[optB88-vdW//rev-vdW-DF2] the reaction Si3H8* → SiH3SiH2SiH2* + H* on Si-terminated tetragonal WSi2(112) precovered with 6.4 Br per nm², 1.24 nm² cell (remark: the same calculation in rev-vdW-DF2 missed its lab check on clean surfaces' barriers; the layer has a lower arrangement that the search missed; the surface itself rearranges; the layer rearranges into a higher form than its reference, and a lower one may exist; the saddle is mainly another motion than the bond's breaking): E_TS − E(gas-phase reactant) = 0.81 eV
[LAK on r2SCAN geometries] amorphous mixed oxide of indium, gallium and zinc in the atomic proportions 2:3:1, O atom (bonded to 2 In and 2 Ga; 3.06 Å from the defect) at interstitial H (charge -1; as a hydroxyl; nearest metals Zn at 2.2 Å, In at 2.4 Å, In at 2.6 Å, In at 2.8 Å and Ga at 3.3 Å) (remark: such values missed their lab check; a learned potential made the glass; metals trap two of the electrons, and in HSE06 such forms are almost never as stable as charge +1): C_Q(¹⁷O) = 3.14 MHz
[PBEsol on r2SCAN geometries] Ni3Si (Pm-3m), dissolved Pd, rich limits set by the pure elements or spontaneous vacancies, ignoring other compounds (remark: not checked against measurements): Q_int (equilibrium, Ni-rich, from the most stable site) = 4.85 eV, Q_int (equilibrium, Si-rich, from the most stable site) = 5.56 eV
[DFT (LDA)] lanthanum- and cerium-doped Pca2_1 Hf0.5Zr0.5O2 with the two dopants on 6.25% and 3.12% of the cation sites respectively and 1.56% of the O sites vacant for charge compensation, stress-free, one Zr15Hf14La2CeO63 SQS, homogeneous ferroelectric reversal, oxygen shifting across the cation planes via the Pbcm phase (remark: not checked against measurements): energy barrier for polarization reversal = 136.7 meV per formula unit, energy of the switched state relative to the initial state, with the dopant sites unchanged = 0.5 meV per formula unit, c-axis spontaneous polarization, half the polarization change on switching = 69.2 μC/cm2
[optB88-vdW//rev-vdW-DF2] Ta(CH3OH)(CH3O)3(NH2) adsorbed on the N termination of epsilon-TaN(10-11) (remark: the same calculation in rev-vdW-DF2 missed its lab check): formation energy with Ta(s), CH4(g), H2O(g), NH3(g) and H2(g) as reference species = -3.59 eV
[HSE06 on r2SCAN+rVV10 geometries] orthorhombic antipolar ZrO2 (space group No. 61, Pbca) containing strontium on 6.25% of its cation sites and charge-balancing oxygen vacancies on 3.12% of its O sites, in-plane lattice fixed to the polar phase's (001) plane at +2% biaxial strain, most stable orientation of this phase, one Zr30Sr2O62 special quasirandom structure (remark: not checked against measurements): energy difference from the polar Pca2_1 film, E − E_film(Pca2_1) = -21.9 meV per formula unit
[ωB97M-V//r2SCAN+rVV10] MgF2(110) slab, ligand transfer F* + AlCl(CH3)2 → Cl* + AlF(CH3)2, which hands Cl to a top Mg atom (originally bonded to 5 F), 1.58 nm² slab cell (remark: not checked against measurements): initial-state adsorption energy E_ads (negative values indicate binding) = -1.91 eV
[hybrid DFT (HSE06)] fluorine incorporated in place of oxygen in an amorphous oxide of In, Ga and Zn in the atomic ratio 2:1:3, O site, d(O–Zn) = 1.98, 2.08 Å and d(O–In) = 2.17, 2.22 Å in the pristine structure (remark: a learned potential made the glass; not checked against measurements; one site in one model): Fermi level, counted upwards from the conduction band minimum, at which the ion takes two electrons and parts into a neutral O vacancy and a distant ion (charge +1) = 1.03 eV
[HSE06 on r2SCAN geometries] a-GaZnO (Ga:Zn = 1:1), O atom (bonded to 2 Ga and 1 Zn; 2.29 Å from the defect) at an O vacancy holding one H (charge +1; as H on metal; the missing O was bonded to 1 Ga and 3 Zn; nearest metals Zn at 1.7 Å, Zn at 2.0 Å, Ga at 2.1 Å, Zn at 2.9 Å and Ga at 3.4 Å) (remark: such values missed their lab check; a learned potential made the glass): C_Q(¹⁷O) = 4.94 MHz
[HSE06 ΔSCF on r2SCAN+rVV10 geometries] hydroxylated monoclinic HfO2(001), with 7.6 bridging OH per nm², Cl atom (bonded to Mo) of intact adsorbed MoO2Cl2, coverage 0.95 per nm² (remark: not checked against measurements): Cl 2p3/2 core-level shift (CLS) from the line of Cl bound to Mo in gas-phase MoO2Cl2 = -2.22 eV
[HSE06 on r2SCAN geometries] a-InZnO (In:Zn = 1:2), Zn atom (bonded to 4 O; 3.43 Å from the defect) at interstitial H (charge -1; as H on metal; nearest metals Zn at 1.9 Å, In at 1.9 Å, Zn at 1.9 Å, Zn at 3.2 Å and Zn at 3.2 Å) (remark: such values missed their lab check; a learned potential made the glass; usually not the lowest form at this charge; includes a lasting rearrangement of the glass; the sign means little, as η is near 1): zinc-67 quadrupolar coupling C_Q = -10.8 MHz
[transition-state theory on rev-vdW-DF2//r2SCAN+rVV10] AlN(10-10) surface without adsorbates, reaction C3H8(g) → CH(CH3)2* + H* (dissociative adsorption; CH(CH3)2 goes to the Al atom and H to the N atom) at two bonded surface atoms (bare Al and bare N), in-plane supercell area 1.23 nm² (remark: r2SCAN+rVV10 missed its lab check on barriers): log₁₀ of the rate of crossing the barrier from the gas, per free site, in s⁻¹, at p = 1 Torr and T = 1100 °C = 0.8, log₁₀ of the rate of crossing the barrier from the gas, per free site, in s⁻¹, at p = 1 Torr and T = 1350 °C = 1.1, log₁₀ of the rate of crossing the barrier from the gas, per free site, in s⁻¹, at p = 1 Torr and T = 1600 °C = 1.3, log₁₀ of the first-order rate constant for reaction from the adsorbed state, in s⁻¹, at 1100 °C = 9.9, log₁₀ of the first-order rate constant for reaction from the adsorbed state, in s⁻¹, at 1350 °C = 10.4